Computed values

At the DLPNO-CCSD(T)/CBS//B3LYP-D4 plus ωB97M-V/SMD solvation level, the reaction between H3PO4 and Ti(OH)3(OTiF2(OH)) forming TiF2(OH)(OP(O)(OH)2) and Ti(OH)4 in aqueous solution (undissociated species, c = 1 mol/L, pure H2O as implicit solvent only) (remark: checked against only a few measurements) shows a Δ_rG(25 °C) of 19.9 kJ/mol.
At the transition-state theory on RPBE level, the Rh monomer at an A step (square microfacet) on Zn(0001) (remark: the same calculation in r2SCAN+rVV10 missed its lab check on barriers; the adatom is metastable, as it's lower once it enters or rearranges the surface; the adatom is partly embedded, or the surface buckles under it; the prefactor is assumed, and may be tenfold off; only a scale, as the barrier is under 3 kT) shows a hopping rate per path along the step edge, at its foot, at 25 °C of 4.9e+12 s⁻¹, a hopping rate per path along the step edge, at its foot, at 100 °C of 6.5e+12 s⁻¹, a hopping rate per path along the step edge, at its foot, at 250 °C of 9.5e+12 s⁻¹ and a hopping rate per path along the step edge, at its foot, at 400 °C of 1.3e+13 s⁻¹.
According to r²SCAN ΔSCF on r²SCAN+rVV10 geometries, a C atom (bonded to H, 2 C and O) of intact adsorbed iPrOH on bare Ta(110) (coverage 0.81 per nm²) (remark: not checked against measurements; at best metastable, as a reacted form is lower) has a core-level C 1s binding-energy shift (relative to C bonded to H, O and 2 C in gaseous iPrOH, after adding the adsorbate-free surface's work function) of -0.69 eV, an initial-state part of the C 1s shift (relative to C bonded to H, O and 2 C in gaseous iPrOH, after adding the adsorbate-free surface's work function) of 2.11 eV and a final-state (screening) part of the C 1s shift (relative to C bonded to H, O and 2 C in gaseous iPrOH, after adding the adsorbate-free surface's work function) of -2.80 eV.
According to LAK on r²SCAN geometries, an O atom (bonded to 4 Ga; to 3 Ga without the defect; 2.53 Å from the defect) at an O vacancy holding two H (charge 0; as two H on metals; the missing O was bonded to 3 Ga; nearest metals Ga at 1.8 Å, Ga at 2.1 Å, Ga at 2.2 Å, Ga at 3.1 Å and Zn at 3.4 Å) in amorphous gallium-zinc oxide (5:1 Ga:Zn) (remark: such values missed their lab check; a learned potential made the glass; the sign means little, as η is near 1) has a C_Q(¹⁷O) of -1.52 MHz.
At the HSE06-D3(BJ)//r²SCAN+rVV10 level, the reaction O-AlEt2* + OH → O-AlEt(CH2CH2)* + H2O (hydrogen abstraction by a radical; following O-H* + AlEt3 → O-AlEt2* + C2H6; the grafted Al is bonded to one O and one OH of the surface) on α-cristobalite SiO2(101) with 4.9 single silanols per nm² (1.63 nm² cell) (remark: not checked against measurements; no saddle was found) shows an overall energy barrier including desorption (largest rise from any state to a subsequent one) of 0.44 eV.
At the r²SCAN-D4/SMD//B3LYP-D4 level, the hydrolytic cleavage of the Si–N bond of Si(NH2)2-NH in the cyclic silicon nitride cluster Si(NH2)2NH(SiH2NH)3 by aqueous acid (H3O⁺) (3 additional explicit H₂O, etchant at 1 mol L⁻¹, alternative pathway (associative) rather than the lowest found) (remark: this method missed its lab check; ωB97M-V's Si-N barriers are far below those from measured etch rates) shows an overall free-energy barrier ΔG‡ (25 °C, largest climb from the reactants or any earlier minimum) of 58.0 kJ/mol.
According to HSE06, the Be–Sc complex (BeAl–ScAl) in w-AlN (q = 0, S = 1/2, approximately C1 symmetry) has a summed spin population Σρ(Al) of 0.01 electrons, a summed spin population Σρ(Be) of 0.01 electrons, a summed spin population Σρ(N) of 0.99 electrons and a summed spin population Σρ(Sc) of 0.00 electrons.
According to LAK on r²SCAN geometries, an H atom (neighbours Zn at 1.56 Å (which has 3 O), Zn at 1.75 Å (2 O); nearest O at 2.81 and 2.85 Å) at an O vacancy holding one H (charge 0; as H on metal; the missing O was bonded to 1 Ga and 3 Zn; nearest metals Zn at 1.5 Å, Zn at 1.9 Å, Zn at 2.3 Å, Ga at 2.5 Å and In at 3.6 Å) in amorphous InGaZnO_x (In/Ga/Zn molar ratio 1/3/6) (remark: a learned potential made the glass; it may ionize in a larger cell; this form is never the stable one in HSE06) has a site-projected s spin magnetisation (PAW sphere) of 0.014 electrons.
According to ωB97X-D3(BJ), gaseous Hf(OMe)4(thf)⁺ (doublet, cation of: tetramethoxo(tetrahydrofuran)hafnium) has a minimum center–ligand bond length r(Hf–O) of 1.912 angstrom, a maximum centre-to-ligand Hf–O distance of 2.274 angstrom, a narrowest O–Hf–O angle of 81 deg and a largest O–Hf–O bond angle of 173 deg.
According to r²SCAN + T-matrix, Mo on the B site (MoB) in c-BAs (in the q = -1 charge state) (remark: not checked against measurements) has a lowest resonance frequency in phonon scattering from the phase shifts, including broad resonances of 3.2 THz.
At the r²SCAN+rVV10 level, tetragonal SrTiO3(001) with TiO2 termination, initially bare, after uptake of 5.0 HF/nm² (A = 1.21 nm² per surface cell) (remark: a rebuilt layer, which a real surface needn't reach) shows a mean atomic charge (Bader) of added F coordinated by 2 Sr and 2 Ti atoms of -0.82 e, a mean d(F–Sr) for added F coordinated to 2 Sr and 2 Ti of 2.540 angstrom and a mean Ti–F bond length for added F bonded to 2 Sr and 2 Ti of 2.159 angstrom.
At the LAK on r²SCAN geometries level, a Ga atom (bonded to 5 O at 1.84 to 2.02 Å) in amorphous indium-gallium oxide (1:1 In:Ga) (quenched structure 5, no defects) (remark: such values missed their lab check; a learned potential made the glass; the sign means little, as η is near 1) shows a quadrupole interaction constant C_Q of the ⁷¹Ga nucleus of -8.9 MHz.
At the r2SCAN level, an O atom (bonded to 3 In and 1 Zn; 2.98 Å from the defect) at an O vacancy with one H 3.4 Å away (charge -1; as H on metal; the missing O was bonded to 2 In, 1 Ga and 1 Zn; the metals nearest to the vacant site are In at 1.9 Å, In at 1.9 Å, In at 2.5 Å, Zn at 2.5 Å and Ga at 3.3 Å) in amorphous InGaZnO_x (In/Ga/Zn molar ratio 3/1/1) (remark: such values missed their lab check; a learned potential made the glass; metals trap two of the electrons, and in HSE06 such forms are almost never as stable as charge +1) shows a C_Q(¹⁷O) of 2.31 MHz and a quadrupolar asymmetry parameter η_Q of 0.85.
At the HISS level, N_O point defect close to the interface of amorphous Al2O3 on amorphous In3GaZn2O8 (2.4 Å into the a-In3GaZn2O8 from interface 1) (remark: one site in one model; the glass itself may hold the carrier; includes a wider rearrangement of the stack; its depth differs with its charge; the same calculation in HSE06 missed its lab check) shows a Fermi level above the amorphous In3GaZn2O8 VBM at which charge states +5 and 0 have equal formation energy of 2.28 eV.
According to HSE06 on r²SCAN geometries, yttrium interstitial in amorphous LaAlO3 (total charge +2, E_F halfway between the band edges, sample mean over cells with the metal at each cell's lowest-energy site) (remark: not checked against measurements; a learned potential made the glass; charge or spin leaves the guest in some cells) has an E_sol vs. isolated Y atom of -7.13 eV.
According to RPBE//rev-vdW-DF2, the dissociation of adsorbed SiH2Cl2 into adsorbed SiHCl2 and H on Cl-covered, Si-terminated tetragonal WSi2(112) (8.0 Cl nm⁻²) (lateral cell area: 1.24 nm²) (remark: the surface itself rearranges; the layer rearranges into a lower form than its reference; the layer has a lower arrangement that the search missed; counts from the reactant's rearranged layer; the top may be too high, as its layer is in a higher form than the reactant's; may include a further rebuilding of the surface; the reactant is unbound in this method, so this means little) has a transition-state energy relative to the adsorbed reactant of 3.03 eV.